Ag2SnTe2S (Cmc21, no. 36) by r2SCAN -> r2SCAN gap without the coupling 0.19 eV
TlCrI4 (C2/c, no. 15) by r²SCAN+U+rVV10 -> nearest neighbours (Cr–I) 2.72 Å, nearest neighbours (Tl–I) 3.34 Å
LaNi2 (I41/amd, no. 141) by r2SCAN -> magnetisation 0.042 T, spin polarisation at Fermi level -13 %
Rb2KAcCl6 (P21/c, no. 14) by r²SCAN+rVV10 -> energy above hull 60 meV/atom, cohesive energy 3.95 eV/atom, density 3.12 g/cm³, formation energy with spin-orbit coupling -2.522 eV/atom
Zr2S (P63/mmc, no. 194) by r2SCAN -> shear modulus 67.5 GPa, Young's modulus 172 GPa, Poisson ratio 0.27, density 5.81 g/cm³, hydrostatic bulk modulus 124 GPa, universal anisotropy index 0.29
Co3Rh (P63/mmc, no. 194) by r2SCAN -> magnetisation 1.61 T, spin polarisation at Fermi level -63 %
CeSi (Pnma) by r2SCAN -> states at the Fermi level per eV per atom of its element (Ce 5d) 0.91, states at the Fermi level per eV per atom of its element (Ce 4f) 1.01, states at the Fermi level per eV per atom of its element (Si 3p) 0.22
Ti2WAl (P4/mmm, no. 123) by r2SCAN -> plasma frequency 4.09 eV, rms Fermi velocity 4.37 ×10⁵ m/s, resistivity times mean free path 13.4 ×10⁻¹⁶ Ω m², lowest plasma frequency 3.36 eV, highest plasma frequency 4.41 eV, resistivity times mean free path along best axis 11.9 ×10⁻¹⁶ Ω m²
AsSeCl (P3m1) by r²SCAN+rVV10 -> distance to the next valence band 1.38 eV
K3NiO2 (P41212, no. 92) by r2SCAN -> mean electron effective mass 11.00 m_e
Cr7Se8 (C2/m) by r2SCAN -> states at the Fermi level 0.36 per eV per atom
MgGaAlF6 (P312, no. 149) by r2SCAN -> computed least direct gap 5.25 eV
WPt9Zn2 (P4/mmm, no. 123) by r2SCAN -> interband ε2 (0.5 eV) 57, interband ε2 (0.75 eV) 59, interband ε2 (1 eV) 50, interband ε2 (1.25 eV) 40, interband ε2 (1.5 eV) 44, interband ε2 (2 eV) 45
barium monogermanide (Cmcm, no. 63) by r2SCAN -> quadrupole coupling size (Ge) 57.2 MHz, highest NQR line (Ge) 9.06 MHz
SrPdAs (P-6m2, no. 187) by r2SCAN -> colour CIELAB (L*) 71, colour CIELAB (a*) -2, colour CIELAB (b*) 3, colour CIELAB (C*) 4
HfIr2Si2 (I4/mmm, no. 139) by r2SCAN -> nearest neighbours (Si–Si) 2.27 Å, nearest neighbours (Ir–Si) 2.37 Å, nearest neighbours (Hf–Si) 3.02 Å